Calculated properties

Within harmonic transition-state theory on rev-vdW-DF2, AlBr<sub>2</sub>Cl* dissociation to AlBr<sub>2</sub>* + Cl* on the (110) face of Al-terminated D0₂₃ (ZrAl3-type) ZrAl<sub>3</sub> (remark: this method missed its lab check on barriers) is found to have a log10(k<sub>1</sub>/s⁻¹), forward step, T = 200 °C of 11.8, a log10(k<sub>1</sub>/s⁻¹), forward step, T = 300 °C of 12.0, a log10(k<sub>1</sub>/s⁻¹), forward step, T = 400 °C of 12.1, a common logarithm of the rate constant of the back reaction in s⁻¹ per site, at 300 °C and unit coverages of 11.0 and a log10 of the probability of reaction per surface impingement from the gas at 300 °C of 0.0.
Within r²SCAN + Landauer transport, the magnesium impurity at a Σ13 (431)/[-111] symmetric tilt grain boundary in face-centered cubic copper (substituting for Cu, 1.02 solute atoms per nm²) (remark: this method missed its lab check on pure metals' clean boundaries; may not be converged) is found to have a solute-induced increase in specific grain boundary resistance of -0.003 fΩ m², a resistance-area product of 0.139 fΩ m², a mean electron reflectivity of 13.8 % and a ballistic Landauer conductance per unit area of 0.9968 ×10¹⁵ S/m².
K diffusion by exchange with a vacancy in TiRu in Pm-3m (on Ru's site, paired with a vacancy of Ru) was studied in RPBE on r²SCAN geometries (remark: not checked against measurements; activation energies built on it missed their lab check), where its migration energy for three-dimensional diffusion equals 3.82 eV and its highest saddle-point energy for solute jumps, relative to the most stable solute–vacancy pair equals 3.82 eV.
the sublimation 1/2 Li2(C11H26N3)2(s) → LiC11H26N3(g) (C11H26N3 has SMILES CN(C)CCN(C)CC[N-]C(C)(C)C) (molecular crystal, space group P21/c, 4 formula units per primitive cell, an ordered model of a disordered crystal) was studied in rev-vdW-DF2 (remark: this method missed its lab check on differences between like compounds; this functional's sublimation energies depend on the pseudopotentials), where its ΔE<sub>sub</sub> (static, no vibrations) equals 137.1 kJ mol⁻¹ and its sublimation enthalpy at 298 K from the static energy with a −2RT correction equals 132.1 kJ mol⁻¹.
Within PBE0-D3(BJ)//ωB97X-D3(BJ), the gas-phase dissociation ScCl2(NMe2) → ScCl(NMe2) + Cl (remark: not checked against measurements) is found to have a bond dissociation energy at 0 K of 5.32 eV.
Within HSE06 on r²SCAN geometries, an O atom (bonded to 2 Ga and 2 Zn at 1.88 to 2.37 Å) in In-Ga-Zn oxide (amorphous, 3:2:1 metal atomic ratio) (defect-free, quenched sample 6) (remark: such values missed their lab check; a learned potential made the glass) is found to have an oxygen-17 quadrupolar coupling C_Q of 4.05 MHz.
A Ni interstitial in zircon (ZrSiO<sub>4</sub>) was studied in HSE (remark: a lower state may be missing; this method missed its lab check), where its most positive thermodynamically stable charge state equals 3 e.
the reaction Ru(hfac)2(CO)2* → Ru(hfac)(CO)2* + hfac* on Ru(0001) (hfac: hexafluoroacetylacetonate) was studied in optB88-vdW//rev-vdW-DF2 (remark: this method puts whole depositions too far uphill), where its reaction energy E<sub>rxn</sub>, non-interacting separate adsorbates equals -1.40 eV.
interstitial H near the interface of Si3N4 on the polar faces of Al0.25Ga0.75N (2.0 Å into the amorphous Si3N4 from interface 2, the N face, (000-1), of Al0.25Ga0.75N against Si3N4, bonded to 1 N at charge +1, bonded to 1 N at charge -1) was studied in HSE (remark: one site in one model; a metastable level; includes a wider rearrangement of the stack; the defect moves or rebonds away from this site; the H stays a proton, with its electrons on the stack's own atoms; not converged with the cell's size; this method missed its lab check), where its trap energy E<sub>T</sub> − E<sub>V</sub> for the 0/-1 transition, with respect to the Al<sub>0.25</sub>Ga<sub>0.75</sub>N valence band equals 1.34 eV, its E<sub>c</sub> − E(0/-1), Al<sub>0.25</sub>Ga<sub>0.75</sub>N equals 2.38 eV, its thermodynamic transition level ε(0/-1) relative to the valence band maximum of amorphous Si<sub>3</sub>N<sub>4</sub> equals 0.77 eV and its E<sub>c</sub> − E(0/-1), amorphous Si<sub>3</sub>N<sub>4</sub> equals 3.68 eV.
Within r²SCAN, an In atom (bonded to 6 O at 2.10 to 2.47 Å) in In-Ga-Zn oxide (amorphous, 1:1:2 metal atomic ratio) (defect-free, quenched sample 7) (remark: such values missed their lab check, which had only other elements; a learned potential made the glass) is found to have a QCC C_Q for In-115 of 248 MHz and a quadrupole asymmetry parameter η of 0.36.
A Cl atom (in ClMoO2; bonded to Mo, and to Zn of the surface) of reacted MoO2Cl2 (split into ClMoO2 (on O and Zn) and Cl (on Zn)) on bare wurtzite ZnO(10-10) surface (coverage 0.75 per nm²) was studied in r²SCAN ΔSCF on r²SCAN+rVV10 geometries (remark: its lab check passed, but had no case like this; other products may be lower), where its E<sub>B</sub>(Cl 2p3/2) (adsorbate-free surface E<sub>vac</sub> = 0, calibrated to one experimental line) equals 203.85 eV.
an O vacancy close to the o-HfO<sub>2</sub>(100)/a-Al<sub>2</sub>O<sub>3</sub> heterointerface (0.1 Å into the orthorhombic HfO2 from interface 2, at a site bonded to 1 Al + 2 Hf, Fermi level at the VBM of orthorhombic HfO2, against O2 molecules) was studied in r²SCAN (remark: one site in one model; not checked against measurements), where its ΔH<sub>f</sub> (q = +2) equals -0.25 eV, its ΔH<sub>f</sub> (q = +1) equals 3.53 eV, its ΔH<sub>f</sub> (q = 0) equals 6.67 eV and its ΔH<sub>f</sub> (q = -1) equals 11.36 eV.
Within PBE0-D3(BJ)//ωB97X-D3(BJ), the reactant complex of the gas-phase oxidative addition Cu(acac) + N2H4 → Cu(acac)(NH2)2 (singlet; acac: acetylacetonate) (remark: not checked against measurements) is found to have an enthalpy minus the summed enthalpies of the isolated reactants, all at 298 K of -121.3 kJ mol⁻¹.
Within GGA-PBEsol, K<sub>i</sub> migration in c-BN (path: the lowest for long-range travel, charge +1) (remark: a rival form or path lies close; not checked against measurements) is found to have a minimum eigenvalue of ΔP<sub>ij</sub> = P<sub>ij</sub>(saddle) − ⟨P<sub>ij</sub>(ground state)⟩, averaged over orientations, P being the elastic dipole tensor (positive for expansion) of -14.5 eV, a second-largest eigenvalue of the migration dipole tensor P<sub>sad</sub> − ⟨P<sub>gs</sub>⟩, ground state averaged over its orientations, positive sign for dilation of -14.1 eV and a max. principal value of the migration dipole tensor, transition state minus orientational average of the ground state (> 0 for expansion) of 43.8 eV.
Within RPBE//rev-vdW-DF2, the reaction MoCp(CO)2(NO)* → Mo(CO)2(NO)* + (Cp)* on Mo(110) precovered with 6.8 O per nm² (1.75 nm² cell) (remark: DFT didn't follow the whole path; the saddle is mainly another motion than the bond's breaking; the clean surface's value is doubtful) is found to have a ΔE<sub>TS</sub> relative to the clean surface (gas-phase reference for both) of 1.84 eV.
Within r²SCAN, an O atom (bonded to 1 Ga and 2 Zn at 1.79 to 2.01 Å) in amorphous In-Ga-Zn oxide (In:Ga:Zn = 2:3:1) (defect-free, quenched sample 8) (remark: such values missed their lab check; a learned potential made the glass) is found to have an oxygen-17 quadrupolar coupling C_Q of 4.98 MHz and a quadrupole asymmetry parameter η of 0.66.
Within LDA on r²SCAN+rVV10 geometries, the TiN/o-Hf<sub>0.5</sub>Zr<sub>0.5</sub>O<sub>2</sub>/TiN stack in short circuit ((001)-oriented Pca2_1 film, Ti-terminated (111) electrodes) (8 cation planes thick, ordered alloy, rock-salt TiN strained to fit the film, single domain, polarization counted from cubic fluorite, with Ge in place of all the outermost cations at its top interface, polarized toward the top interface) (remark: the same calculation in HSE06 missed its lab check; an interface reacted) is found to have an n-type SBH (polarization away from the interface) of 0.82 eV, an n-type Schottky barrier with polarisation pointing towards the interface of 1.53 eV, a p-type SBH (polarization away from the interface) of 3.21 eV and a hole SBH at the interface on the head side of the polarization vector of 2.50 eV.
Ta on Al's site in AuAl2 in Fm-3m (rich limits set by the pure elements or spontaneous vacancies, ignoring other compounds) was studied in r²SCAN (remark: not checked against measurements), where its defect formation energy of dissolved Ta, Au-rich chemical potentials, bulk Ta reference equals 1.18 eV and its defect formation energy of dissolved Ta, Al-rich chemical potentials, bulk Ta reference equals 1.91 eV.
A Zn atom (bonded to 4 O; to 5 O without the defect; 3.44 Å from the defect) at interstitial H (charge -1; as a hydroxyl; nearest metals Zn at 2.4 Å, Zn at 2.4 Å, In at 2.6 Å, In at 2.7 Å and Zn at 2.7 Å) in In-Zn-O in the amorphous phase (In:Zn at. ratio 1:2) was studied in LAK on r²SCAN geometries (remark: such values missed their lab check; a learned potential made the glass; it may ionize in a larger cell; metals trap two of the electrons, and in HSE06 such forms are almost never as stable as charge +1; includes a lasting rearrangement of the glass), where its QCC C_Q for Zn-67 equals -17.1 MHz.
Within r²SCAN+rVV10, the band of the umbrella of CH3 bonded to C (mixed with the wag of CH2 bonded to C and O; 2 modes per cell) at the reacting site after the step O-H* + SiMe3(OEt) → O-SiMe2(OEt)* + CH4 on a-SiO<sub>2</sub> terminated by OH at an areal density of 4.1 nm⁻² (1.5 nm² cell) (remark: one small patch, and a learned potential made the glass; the product may have lower forms) is found to have a band composition (share of the assigned motion) of 48 %.
A surface Hf atom (bonded to 4 O and 2 F, and to N of the adsorbate; 0.9 Å below the adsorbate-free surface's top heavy atom) beside intact adsorbed SiMe2(NMe2)2 on monoclinic HfO<sub>2</sub> with a fluorinated (001) face carrying bridging fluorine at an areal density of 7.6 nm⁻² (coverage 0.95 per nm²) was studied in r²SCAN+rVV10 (remark: one of several forms of this termination; the surface is metastable, as it has a lower form), where its smallest bond length d(Hf–O) equals 1.93 angstrom, its length of the longest hafnium–oxygen bond equals 2.33 angstrom, its smallest bond length d(Hf–F) equals 2.09 angstrom, its length of the longest hafnium–fluorine bond equals 2.15 angstrom and its surface–adsorbate Hf–N bond length equals 2.50 angstrom.
Within HSE06-D3(BJ)//r²SCAN+rVV10, the reaction H2O → OH* + H* (dissociative adsorption) on bare β-Ga2O3(010) (1.37 nm² cell) (remark: not checked against measurements) is found to have a ΔE<sub>ads</sub> before reaction (negative if bound) of -1.65 eV, a reaction energy with the separated reactants as the zero of energy, to the product of -1.76 eV and a reaction energy at the most stable site found, from separated reactants to product of -2.60 eV.
Within GGA-PBEsol, In-doped m-HfO<sub>2</sub> (P21/c), 6.25 cat% In, with 1.56% compensating O vacancies (clamped to the polar phase's (001) plane at 0% biaxial strain, in its own lowest orientation, one quasi-random Hf30In2O63 cell) (remark: not checked against measurements) is found to have an energy above the polar Pca2_1 film of -50.4 meV per formula unit.
Within RPBE on r²SCAN geometries, Sb at an Ru site in a-Ru<sub>50</sub>Zr<sub>50</sub> (mean over sites) (remark: not checked against measurements; a learned potential made the glass; sites were chosen for an easy hop of the host's atom) is found to have a vacancy-mediated migration barrier into an adjacent Ru vacancy of 0.85 eV.
Within r²SCAN, the N–N complex (N<sub>O</sub>–N<sub>O</sub>) in bixbyite In<sub>2</sub>O<sub>3</sub> (charge +3, C2 symmetry, atom: the other of the defect's two N, with 1 N and 3 In as neighbours) is found to have a highest single-atom vibrational wavenumber with all other atoms frozen of 1297 1/cm, an Einstein wavenumber along the intermediate principal axis (all other atoms fixed) of 337 1/cm and a lowest vibrational wavenumber from the single-atom partial Hessian (all other atoms frozen) of 247 1/cm.
Within r²SCAN, a complex of one nitrogen vacancy and 2 hydrogen atoms near the interface of Al<sub>2</sub>O<sub>3</sub> on Al<sub>0.25</sub>Ga<sub>0.75</sub>N(0001) (1.5 Å into the Al0.25Ga0.75N from interface 1, the Ga face, (0001), of Al0.25Ga0.75N against Al2O3) (remark: one site in one model; the same calculation in HSE06 missed its lab check) is found to have a trap energy E<sub>T</sub> − E<sub>V</sub> for the +1/-1 transition, with respect to the Al<sub>0.25</sub>Ga<sub>0.75</sub>N valence band of 2.44 eV.
TiCl4 adsorbed on Al-terminated γ-TiAl(110) precovered with 6.6 C2H5 per nm² (1.37 nm² cell) was studied in rev-vdW-DF2 (remark: the surface itself rearranges; the program warned about an electronic state; an adsorbed state may be short-lived; may include a further rebuilding of the surface), where its Bader charge on the adsorbate (net) equals -0.21 e, its work-function difference between the surface with and without the adsorbate equals 0.64 eV and its highest harmonic vibrational frequency of the adsorbate equals 480 1/cm.
A Si atom (bonded to 4 Cl) of intact adsorbed SiCl4 on bare (10-10) face of beta-Si<sub>3</sub>N<sub>4</sub> (coverage 0.76 per nm²) was studied in r²SCAN ΔSCF on r²SCAN+rVV10 geometries (remark: its lab check passed, but had no case like this; at best metastable, as a reacted form is lower), where its Si 2p3/2 XPS shift due to initial-state effects, measured from the substrate's own peak equals 2.72 eV.
The Cd–B complex (Cd<sub>Ga</sub>–B<sub>Ga</sub>) in wurtzite GaN (charge 0, spin 1/2, about C1 symmetry, nucleus: N with 1 B at 1.61 Å, 2 Ga at 2.03 to 2.04 Å and 1 Cd at 2.35 Å, with the most spin) was studied in HSE, where its p contribution to the site's PAW-sphere spin magnetisation equals 0.439 electrons.
Within r²SCAN+rVV10//rev-vdW-DF2, the reaction Ni(iPr-dad)* → Ni(CH3CH(CH2)NCHCHNCH(CH3)CH3)* + H* on Al-terminated NiAl(100) (iPr-dad: 1,4-diisopropyl-1,4-diazabutadiene) (remark: this method puts whole depositions too far uphill) is found to have a reaction energy E<sub>rxn</sub>, non-interacting separate adsorbates of -0.81 eV.
Within B3LYP-D4/C-PCM, the aqueous cleavage of the Si-O bond of Si(OSiH3)2(O⁻)-OSiH3 (a cluster model of SiO2 in an alkali) by acid hydrolysis with H3O⁺ (3 further explicit waters, etchant at 1 mol/L, associative path) (remark: this method missed its lab check) is found to have a Gibbs free energy increase at 25 °C between the two points that define the ωB97M-V barrier of 82.3 kJ mol⁻¹.
The H–W complex (H<sub>i</sub>–W<sub>Hf</sub>) in ordered Hf<sub>0.5</sub>Zr<sub>0.5</sub>O<sub>2</sub> in Pc (net spin 1 μB at charge -2 and 0 μB at charge -3, in a metastable form at charge -2) was studied in HISS (remark: such barriers missed their lab check, and real ones can be far lower), where its classical barrier for electron capture at charge state -2 (configuration-coordinate diagram) equals 0.01 eV and its Marcus barrier for electron capture in charge state -2 equals 0.01 eV.